{"formula": "Pmmn RuB2(110) on Pnma Sb2Se3(101)", "xc": "r2SCAN+rVV10", "shortest distance across the interface [Å]": 1.94, "interfacial dipole energy [eV]": 0.04}
{"formula": "GaP(111)B with an Au(111) overlayer", "xc": "r2SCAN+rVV10", "shortest distance across the interface [Å]": 2.37, "interfacial dipole energy [eV]": -0.44}
{"formula": "La2Si2O7(011) with an Y2BiO2(001) overlayer", "xc": "r2SCAN+rVV10", "shortest distance across the interface [Å]": 3.33, "interfacial dipole energy [eV]": 1.09}
{"formula": "Ge(111) with a PtSi(100) overlayer", "xc": "r2SCAN+rVV10", "shortest distance across the interface [Å]": 2.36, "interfacial dipole energy [eV]": -0.12}
{"formula": "Ba2ZrO4(001) with a Mo(100) overlayer", "xc": "r2SCAN+rVV10", "shortest distance across the interface [Å]": 1.97, "interfacial dipole energy [eV]": 3.46}
{"formula": "P4/mmm NbIr(100) on C2/m Al2O3(100)", "xc": "r2SCAN+rVV10", "shortest distance across the interface [Å]": 2.27, "interfacial dipole energy [eV]": 1.09}
{"formula": "KSmS2(10-11) with a Bi(0001) overlayer", "xc": "r2SCAN+rVV10", "shortest distance across the interface [Å]": 3.16, "interfacial dipole energy [eV]": 0.90}
{"formula": "Si2CN4(100) with a FeNi(100) overlayer", "xc": "r2SCAN+rVV10", "shortest distance across the interface [Å]": 1.86, "interfacial dipole energy [eV]": -0.70}